According to r²SCAN+rVV10, a Si atom (bonded to 2 N and 2 C) of intact adsorbed SiMe2(NMe2)2 on bare anatase TiO2(101) (coverage 0.86 per nm²) has a bond length Si-N of 1.82 Å, a shortest bond length Si-C of 1.86 Å, a longest bond length Si-C of 1.88 Å and a height above the adsorbate-free surface's top heavy atom of 2.4 Å.
According to r²SCAN with half a core hole, an O atom (neighbours Ga at 1.88 Å (which has 4 O), Ga at 1.90 Å (4 O), In at 2.12 Å (6 O)) in amorphous multicomponent oxide with In, Ga and Zn cations in a mole ratio of 2:2:1 (defect-free, quenched sample 7, 1 eV broadening, energy scale calibrated to ZnO's measured peak) (remark: not checked against measurements; a learned potential made the glass) has a peak cross-section of the O K-edge absorption (1st of 3 peaks) of 1.12 Mb, a peak cross-section of the O K-edge absorption (2nd of 3 peaks) of 1.16 Mb and a peak cross-section of the O K-edge absorption (3rd of 3 peaks) of 0.43 Mb.
At the RPBE//rev-vdW-DF2 level, N2H4/Ir(211) precovered with hfac at a density of 1.6 nm⁻² (1.82 nm² cell, hfac: hexafluoroacetylacetonate) (remark: the same calculation in rev-vdW-DF2 missed its lab check on clean surfaces) shows an adsorption energy (negative if bound) of -1.93 eV.
At the DFT-HSE06 level, an Y_Al-Zn_Al pair in corundum (aluminum(III) oxide) (charge 0, spin 1/2, about C1 symmetry, nucleus: O with 3 Al at 1.87 to 1.98 Å, with the most spin) shows a principal ¹⁷O hyperfine value (smallest in size) of 57.7 MHz, a principal ¹⁷O hyperfine value (middle in size) of 57.9 MHz, a principal ¹⁷O hyperfine value (largest in size) of -268 MHz and a core-polarization part of the isotropic ¹⁷O hyperfine coupling of 91.6 MHz.
At the PBE0-D3(BJ) on r²SCAN+rVV10 geometries level, the reaction Si-C + HCl → Si-Cl + H-C of one molecule with one Si-C bond in amorphous SiCN:H dielectric whose H atomic fraction is 21% (represented by Si46N32C26H28) (at one 1.94 Å bond picked for a low transition state, with the attacked Si bonded to 2 N and 2 C, and the leaving C to 4 Si at angles of 85°, 91° and 134° to the bond) (remark: the glass is a bond-switching model; this glass's gap and easiest reactions may be those of defects; the highest of 2 saddles; a higher saddle may lie on the way) shows a computed gap of the cell at Γ (at the transition state) of 3.24 eV.
According to HISS, a Sb_Si-V_Si pair in zinc-blende SiGe (an ordered alloy, net spin 2 μB at charge -1 and 1 μB at charge -2) (remark: the same atoms are lower as another defect; the spin is unsure; it has rearranged away from the named sites; such values missed their lab check) has a relaxation energy (charge -2, from the geometry of charge -1) of 0.64 eV.
At the DFT-HSE06 level, a P-site vacancy close to the Al2O3/InP(001) interface (In-terminated substrate) (4.9 Å into the InP from interface 2, the lower cation-terminated (001) face of InP against Al2O3, at a site bonded to 4 In) (remark: one site in one model) shows a net spin moment (charge state +3) of 0.00 μB and a shortest distance across the vacancy, In-In (charge state +3) of 5.10 Å.
At the r²SCAN ΔSCF on HSE06 geometries level, an N atom (bonded to 4 Ga at 1.95 to 2.08 Å; 3.0 Å from the defect's centre; 6.2 Å into the GaN from the interface at the N face (000-1) of GaN) at an N vacancy (charge -1; 6.2 Å into the GaN from the interface at the N face (000-1) of GaN) in a stack of pseudomorphic Al0.25Ga0.75N on GaN(0001) (remark: atoms' shifts narrowly missed their lab check; one small model of the interface; the alloy is an ordered stand-in) shows a core-level N 1s binding-energy shift (relative to the mean line inside the GaN without the defect) of -0.41 eV.
According to DFT-HSE06, the Ti_Al defect in wurtzite aluminium nitride (P63mc) (charge -1, spin 1, about C3v symmetry, nucleus: Al with 4 N at 1.83 to 1.90 Å, 3.15 Å from the atom with the most spin, mean of 6 alike) (remark: the isotropic part lacks core polarization) has a principal ²⁷Al hyperfine value (smallest in size) of 7.28 MHz, a principal ²⁷Al hyperfine value (middle in size) of 7.96 MHz and a principal ²⁷Al hyperfine value (largest in size) of 9.60 MHz.
At the DFT-r2SCAN level, substitutional Mg on the Si sublattice at the (211) twin boundary in C11b WSi2 (substituting for Si 1.2 Å from the boundary plane, one solute atom per 0.85 nm²) (remark: not checked against measurements) shows a segregation energy from a substitutional site in bulk WSi2 (negative if bound) of -0.06 eV.
According to DFT-r2SCAN, an additional Rh atom in organosilicate glass (SiCOH) with a 25% fraction of CH2 bridging groups (charge 0, mean over cells) (remark: not checked against measurements; the glass is a bond-switching model) has a barrier to migrate 10 Å from its lowest site of 1.24 eV.
According to G0W0@ωB97X-D3(BJ)//ωB97X-D3(BJ), gaseous Ru(iPrCp) (name: (isopropylcyclopentadienyl)ruthenium) (remark: not checked against measurements) has a binding energy of occupied level 13 (counted from the highest, with levels of like energy grouped) of 12.8 eV, a binding energy of occupied level 14 (counted from the highest, with levels of like energy grouped) of 13.1 eV, a binding energy of occupied level 15 (counted from the highest, with levels of like energy grouped) of 13.6 eV, a binding energy of occupied level 16 (counted from the highest, with levels of like energy grouped) of 13.8 eV, a binding energy of occupied level 17 (counted from the highest, with levels of like energy grouped) of 14.3 eV and a binding energy of occupied level 18 (counted from the highest, with levels of like energy grouped) of 14.6 eV.
According to DFT-HSE06, an Au_Si-Ge_Si pair in c-elemental silicon (charge +1, spin 1, about Cs symmetry, nucleus: Si with 4 Si at 2.35 to 2.36 Å, 5.87 Å from the atom with the most spin) (remark: the ground state is unsure; the isotropic part lacks core polarization) has an isotropic ²⁹Si hyperfine coupling a of -6.80 MHz and an axial ²⁹Si hyperfine coupling b (A∥ = a + 2b) of -1.88 MHz.
According to r²SCAN on RPBE geometries, W on Ni's site at the 1/2⟨110⟩ edge dislocation in Ni (Fm-3m) (Burgers vector 1/2⟨110⟩, line along ⟨112⟩, glide plane (111), one defect per 8.7 Å of line) (remark: this method missed its lab check) has a binding energy to the dislocation (positive if they attract) of 0.37 eV.
According to RPBE ΔSCF on r²SCAN+rVV10 geometries, a Cl atom (in Cl3MoO; bonded to Mo, and to 2 Rh of the surface) of the adsorbed product of the step MoOCl4 → MoOCl3* + Cl* on adsorbate-free Rh (111) facet (coverage 1.01 per nm²) (remark: its lab check passed, but had no case like this; the product may have lower forms) has a core-level Cl 2p3/2 binding energy (from the Fermi level, calibrated to one measured line) of 198.62 eV.
According to r²SCAN+rVV10, the etch step (*Ge)GeBr3 + Br(g) → *Ge• + GeBr4(g) (Br• breaking the last Ge-Ge back bond; once the site has reacted with 2 HBr) on Ge(100)-(2×1):H with one H on each dimer atom (1.28 nm² cell) (remark: its electronic state is in doubt) has a zero-point correction to the activation barrier (from the start of the path) of -0.01 eV.
According to DFT-r2SCAN, the Pd_i defect in dititanium nitride (P42/mnm) has a magnetic moment of Pd of 0 μB, a relaxation volume of 14.6 Å³, a shortest Pd-Ti distance of 2.31 Å and a shortest Pd-N distance of 2.65 Å.
According to DFT-PBEsol, the GaN(10-10)-supported W_2 cluster (bare support) (lowest form found, unreacted with the surface) (remark: the same calculation in r2SCAN+rVV10 missed its lab check; the intact adatom is only metastable; rests on an intact structure that is metastable against reacting with the surface) has a binding energy per atom against isolated adatoms (positive if bound) of 0.75 eV and an energy to detach one atom as an isolated adatom of 1.50 eV.
At the RPBE//rev-vdW-DF2 level, H loss from SiH3CH3* to give SiH2CH3* and H* on the Si-terminated (111) facet of NiSi2 already carrying 15.6 Ni adatoms per nm² (1.15 nm² cell) (remark: it binds differently on the clean surface; the top lies below the separated reactants or products) shows an energy of the transition state less that on the clean surface, both relative to the gas of -1.80 eV.
According to HSE06 on r²SCAN geometries, an In atom (neighbours O at 2.09, 2.09, 2.12, 2.18, 2.32 and 2.35 Å; nearest metal Ga at 3.03 Å; 2.92 Å from the defect) at interstitial H (charge +1; as a hydroxyl; nearest metals In at 2.8 Å, In at 2.9 Å, In at 2.9 Å, In at 3.0 Å and In at 3.0 Å) in amorphous multicomponent oxide with In, Ga and Zn cations in a mole ratio of 10:1:1 (remark: such values missed their lab check, which had only other elements; a learned potential made the glass; includes a lasting rearrangement of the glass) has a quadrupole coupling C_Q of ¹¹⁵In of -143 MHz and a field-gradient asymmetry η of 0.74.
At the r²SCAN+rVV10 level, Hf0.5Zr0.5O2 with the monoclinic P21/c structure, Tb acceptors on 18.8% of the cation sublattice, O-site vacancies (4.69%) providing charge compensation (stress-free, one quasi-random Hf13Zr13Tb6O61 cell) (remark: not checked against measurements) shows a mean optical permittivity of 4.54.
At the RPBE//rev-vdW-DF2 level, an adlayer of RuCp on Al/Ru-terminated RuAl(110) (1.77 nm² cell) (remark: not checked against measurements; at best metastable in rev-vdW-DF2; a forced packing, past saturation) shows a mean formation energy per adsorbate (4.5 per nm², against Ru(s), CH4(g) and H2(g)) of 7.41 eV.
At the DD-RSH-CAM level, interstitial Fe in zinc-blende GaSb (F-43m) (remark: an unsure finite-size correction; a lower state may be missing; this method missed its lab check on levels) shows an emission width at 300 K (electron capture at charge +2) of 0.14 eV.
According to r²SCAN+rVV10//rev-vdW-DF2, the reaction TaCp2(NH)* → TaCp(NH)* + (Cp)* on N-terminated ε-TaN(10-11) (remark: the same calculation in rev-vdW-DF2 missed its lab check; the barrier may be far too high, as the path may not begin at the reactant's lowest pose; an earlier saddle may be higher) has an activation barrier from the adsorbed reactant of 0.77 eV.
According to DFT-HSE06, a Si dangling bond (backed by three N) with P in place of the Si near the interface of Si3N4 on the polar faces of Al0.25Ga0.75N (5.1 Å into the amorphous Si3N4 from interface 2, the N face, (000-1), of Al0.25Ga0.75N against Si3N4) (remark: one site in one model; shallow levels aren't counted; the defect moves or rebonds away from this site) has a stable charge with the Fermi level at the VBM of Al0.25Ga0.75N of 2 e and a stable charge with the Fermi level at the CBM of Al0.25Ga0.75N of -1 e.
According to r²SCAN+rVV10//rev-vdW-DF2, CH3 adsorbed on the Al-terminated Al3Ta(110) surface pre-covered by 5.7 I nm⁻² (1.4 nm² cell) (remark: the same calculation in rev-vdW-DF2 missed its lab check on clean surfaces; the layer rearranges into a higher form than its reference, and a lower one may exist) has an adsorption energy (negative if bound) of -1.40 eV and a change in adsorption energy from the clean surface (positive if weaker) of 0.53 eV.
At the LAK on r²SCAN geometries level, an O atom (bonded to 4 In; 3.45 Å from the defect) at an O vacancy with one H 3.3 Å away (charge -1; as H on metal; the missing O was bonded to 3 In; the metals nearest to the vacant site are In at 1.4 Å, In at 1.9 Å, In at 2.3 Å, In at 3.1 Å and In at 3.8 Å) in amorphous In2O3 (remark: such values missed their lab check; a learned potential made the glass; metals trap two of the electrons, and in HSE06 such forms are almost never as stable as charge +1) shows a quadrupole coupling C_Q of ¹⁷O of 3.41 MHz.
According to r²SCAN-D4/SMD//B3LYP-D4 with 12 explicit outer waters, the aqueous [Ru(HO2)2(H2O)4]²⁺/⁺ couple (ligand, in any protonation state: peroxide) (remark: the method's mean absolute error on like measurements is 0.30 V; a ligand is largely a radical, so the oxidation state is only formal) has a standard reduction potential vs SHE of 0.62 V.
At the DFT-HSE06 level, a vacant O site with 2 N occupying 2 adjacent O sites, near the amorphous SiO2/amorphous InGaZnO4 interface (1.6 Å into the amorphous SiO2 from interface 1) (remark: one site in one model; shallow levels aren't counted; includes a wider rearrangement of the stack; a more oxidized form may be more stable) shows a stable charge with the Fermi level at the VBM of amorphous InGaZnO4 of 6 e and a stable charge with the Fermi level at the CBM of amorphous InGaZnO4 of 0.00 e.
According to HSE06 on r²SCAN geometries, an O atom (bonded to 2 Ga and 1 Zn; 3.99 Å from the defect) at an O vacancy holding one H (charge -1; as H on metal; the missing O was bonded to 1 In and 2 Ga; nearest metals Ga at 1.8 Å, Ga at 2.0 Å, In at 2.5 Å, Zn at 3.3 Å and Ga at 3.4 Å) in amorphous In-Ga-Zn oxide (In:Ga:Zn = 1:4:1) (remark: such values missed their lab check; a learned potential made the glass; it may ionize in a larger cell; metals trap two of the electrons, and in HSE06 such forms are almost never as stable as charge +1) has a quadrupole coupling C_Q of ¹⁷O of 5.82 MHz.
According to DFT-PBEsol, a single tantalum atom on the (110) face of vanadium (remark: the same calculation in r2SCAN+rVV10 missed its lab check on barriers) has a hopping diffusion barrier in the easiest direction of 0.201 eV.
According to HSE06 on r²SCAN geometries, a Zn atom (neighbours O at 1.94, 1.98 and 2.08 Å; H at 1.61 Å; nearest metal Ga at 2.87 Å; 1.61 Å from the defect) at an O vacancy with one H 2.7 Å away (charge -1; as H on metal; the missing O was bonded to 2 In and 1 Ga; the metals nearest to the vacant site are In at 1.5 Å, Ga at 1.7 Å, In at 2.9 Å, Zn at 3.2 Å and In at 3.3 Å) in amorphous multicomponent oxide with In, Ga and Zn cations in a mole ratio of 3:1:1 (remark: such values missed their lab check; a learned potential made the glass; metals trap two of the electrons, and in HSE06 such forms are almost never as stable as charge +1; includes a lasting rearrangement of the glass; the sign means little, as η is near 1) has a quadrupole coupling C_Q of ⁶⁷Zn of -17.4 MHz and a field-gradient asymmetry η of 0.92.